Simulation summary

* α-cristobalite SiO2(101) surface with 4.9 single silanol groups per nm², C atom (in C8H23HfN4; bonded to 3 H and N; C-N 1.45 Å; one of 2 alike) of the adsorbed product of the step O-Hf(NEtMe)3* + Me2NNH2 → O-Hf(NEtMe)2(NHNMe2)* + HNEtMe (earlier: Hf(NEtMe)4 binds at O-H and loses NEtMe as HNEtMe), adsorbed at an areal density of 0.61/nm²: r2SCAN ΔSCF on r2SCAN+rVV10 geometries (remark: its lab check passed, but had no case like this; the product may have lower forms) EB(C 1s) (adsorbate-free surface E_vac = 0, calibrated to one experimental line) 290.65 eV
* gaseous Al(OEt)⁺, doublet, cation of: ethoxoaluminium: ωB97X-D3(BJ) Al–O separation 1.597 Å
* amorphous In-Ga-Zn-O (In:Ga:Zn = 2:1:2), O atom (bonded to 3 In and 1 Zn at 1.96 to 2.25 Å), pristine structure from quench run 4: LAK on r2SCAN geometries (remark: such values missed their lab check; a learned potential made the glass) ¹⁷O QCC (C_Q) -1.66 MHz
* a-InGaZnO4 at a low density of 5.53 g/cm³, O atom (bonded to 2 In and 1 Zn; to 3 In and 1 Zn without the defect; 2.68 Å from the defect) at an O vacancy (charge 0; the missing O was bonded to 4 In; nearest metals In at 2.0 Å, In at 2.1 Å, In at 2.5 Å, In at 2.5 Å and Ga at 3.5 Å): r2SCAN (remark: such values missed their lab check; a learned potential made the glass) ¹⁷O QCC (C_Q) 4.60 MHz, asymmetry parameter η of the electric field gradient tensor 0.53
* Al(CH3)/Ru(0001), simulation cell of 1.02 nm² in the surface plane: RPBE//rev-vdW-DF2 (remark: not checked against measurements; at best metastable in rev-vdW-DF2; a forced packing, past saturation) mean formation energy per adsorbate at 12.8 per nm², against Al(s), CH4(g) and H2(g) 0.71 eV, mean formation energy per adsorbate at 13.8 per nm², against Al(s), CH4(g) and H2(g) 1.18 eV
* scission of surface-bound CHNH into surface-bound CH and NH on the Al termination of θ-CuAl2(001): harmonic transition-state theory on rev-vdW-DF2 (remark: this method missed its lab check on barriers) decadic logarithm of the forward rate coefficient in s⁻¹ at 200 °C 3.0, decadic logarithm of the forward rate coefficient in s⁻¹ at 300 °C 4.7, decadic logarithm of the forward rate coefficient in s⁻¹ at 400 °C 6.0, log10 kb (s⁻¹ per site, unit coverages) at 300 °C -7.8
* molecular O2 trapped interstitially in an amorphous In/Ga/Zn oxide, In:Ga:Zn = 5:1:6, adjacent to a void, where the charge 0 state is a triplet O2 molecule with one O bound to In (2.60 Å) and one bound to no metal: HSE06 (remark: a learned potential made the glass; not checked against measurements, and a related check on crystals missed; one site in one model) U_eff 0.47 eV
* baddeleyite-type HfO2, F-H pair (F(O)–H(i)), O site in a shell of 3 Hf, mean radius 2.08 Å, charge states -1 and -2 with net moments of 1 μB and 0 μB respectively, the -2 state being metastable: DD-r2SCAN (remark: one charge is never the lowest (negative U); such values missed their lab check) lattice relaxation energy in charge state -1, starting from the relaxed structure of charge state -2 0.89 eV, SHR in charge state -1, from the geometry of charge state -2 25, ħΩ (charge -1, -1/-2 configuration coordinate) 28 meV, ħΩ (charge -2, -1/-2 configuration coordinate) 28 meV
* substitutional Nb on the W site in freestanding 2H-WS2 monolayer: dielectric-dependent range-separated hybrid r2SCAN (remark: a charge is only barely stable) stable charge state at midgap Fermi level -1 e, highest stable charge state 1 e, lower end of the range of stable charges -1 e
* bare Mo(110), ordered monolayer of the carboxylic acid C5H10O2 (R-COOH → RCOO* + ½ H2, R = butyl), 3.58 molecules per nm², 1 per cell: rev-vdW-DF2 (remark: this kind of calculation missed its lab check; such tilts were far too large; a carboxylate has bent over, and binds through its carbon too) angle between the chain axis and the surface normal 58 deg
* α-Al2O3 (R-3c), P on O's site, in its lowest form at each charge: r2SCAN (remark: not checked against measurements) charge-state +1 relaxation volume, Fermi level pinned to the valence band edge 16.5 Å^3, Ω_rel for q = +1 with EF at the conduction-band minimum 24.4 Å^3, ∂E^f/∂ε_biax, (001) plane, tensile ε > 0, q = +1, EF = VBM -384 meV/%, dE_f/dε for uniaxial stress ∥ [100] (ε > 0 in tension, q = +1, EF = E_VBM, min. over orientations) -156 meV/%, strain coefficient of the formation energy (tension positive) for uniaxial loading along [100] with free lateral relaxation, most positive over orientations, charge +1, Fermi level at EV -110 meV/%
* gaseous SbHF, name: fluorohydridoantimony: binary-encounter-Bethe (BEB) theory on Hartree-Fock orbitals with an ωB97M-V threshold (remark: not checked against measurements) Maxwellian electron-impact ionization rate coefficient at Te = 2 eV 2.8e-16 m³/s, Maxwellian electron-impact ionization rate coefficient at Te = 3 eV 1.8e-15 m³/s, Maxwellian electron-impact ionization rate coefficient at Te = 5 eV 9.8e-15 m³/s, Maxwellian electron-impact ionization rate coefficient at Te = 10 eV 4.4e-14 m³/s